gallium nitride (GaN), As_N-Vac_N, charge 0, spin 1/2, about Cs symmetry, nucleus: Ga with 3 N at 1.94 to 1.99 Å, with the most spin, mean of 2 alike / HSE06 (remark: the isotropic part lacks core polarization) / ⁶⁹Ga isotropic hyperfine coupling: 751 MHz / dipolar hyperfine coupling T(⁶⁹Ga) (A∥ = A_iso + 2T): 37.2 MHz
beta-Ga2O3 in C2/m, N_O-Vac_Ga, charge -1, spin 1/2, on the Ga site with 4 O at a mean 1.84 Å and the O site with 3 Ga at a mean 1.87 Å, about C1 symmetry, nucleus: Ga with 6 O at 1.93 to 2.05 Å, 2.9 Å from the atom with the most spin / r²SCAN on HSE06 geometries (remark: this charge is never the stable one; the isotropic part lacks core polarization; in a test radical the isotropic part was over 25% off the all-electron value) / ⁶⁹Ga isotropic hyperfine coupling: 17.6 MHz / dipolar hyperfine coupling T(⁶⁹Ga) (A∥ = A_iso + 2T): 2.40 MHz
indium gallium zinc oxide (InGaZnO4) in P2/m, Ag_Ga defect, Ga and Zn ordered in rows, charge +1, spin 1/2, about Cs symmetry, nucleus: Ga with 5 O at 1.89 to 2.14 Å, 2.14 Å from the atom with the most spin / PBEsol on HSE06 geometries (remark: the isotropic part lacks core polarization) / ⁶⁹Ga isotropic hyperfine coupling: -36.3 MHz / dipolar hyperfine coupling T(⁶⁹Ga) (A∥ = A_iso + 2T): -0.39 MHz